Computed values

According to r²SCAN+rVV10, C8H4BrNO3 (Pna2_1) has a ⟨q_Bader⟩(C) of 0.52 e, a ⟨q_Bader⟩(H) of 0.22 e, a ⟨q_Bader⟩(O) of -1.20 e, a ⟨q_Bader⟩(N) of -1.36 e and a ⟨q_Bader⟩(Br) of -0.07 e.
At the r2SCAN level, Sr2NiIn2 (C2/m) shows a ⟨q_Bader⟩(Sr) of 1.30 e, a ⟨q_Bader⟩(Ni) of -0.88 e and a ⟨q_Bader⟩(In) of -0.86 e.
According to r2SCAN, Hf4ZnN2 (Cmcm) has a ⟨q_Bader⟩(Hf) of 1.43 e, a ⟨q_Bader⟩(Zn) of -1.70 e and a ⟨q_Bader⟩(N) of -2.01 e.
According to r²SCAN+rVV10, K2LiScBr6 (Fm-3m) has a ⟨q_Bader⟩(K) of 0.89 e, a ⟨q_Bader⟩(Li) of 0.91 e, a ⟨q_Bader⟩(Sc) of 1.92 e and a ⟨q_Bader⟩(Br) of -0.77 e.
At the r²SCAN+rVV10 level, (NH4)2ReF6 (P-3m1) shows a ⟨q_Bader⟩(N) of -1.13 e, a ⟨q_Bader⟩(H) of 0.51 e, a ⟨q_Bader⟩(Re) of 2.51 e and a ⟨q_Bader⟩(F) of -0.72 e.
At the r2SCAN level, Mg2AgSn (P4/mmm) shows a ⟨q_Bader⟩(Mg) of 1.52 e, a ⟨q_Bader⟩(Ag) of -1.34 e and a ⟨q_Bader⟩(Sn) of -1.71 e.
According to r2SCAN, ZrAu6Zn5 (Cmmm) has a ⟨q_Bader⟩(Zr) of 1.78 e, a ⟨q_Bader⟩(Au) of -0.77 e and a ⟨q_Bader⟩(Zn) of 0.57 e.
At the r2SCAN level, VRh6Sn (P4/mmm) shows a ⟨q_Bader⟩(V) of 1.32 e, a ⟨q_Bader⟩(Rh) of -0.36 e and a ⟨q_Bader⟩(Sn) of 0.87 e.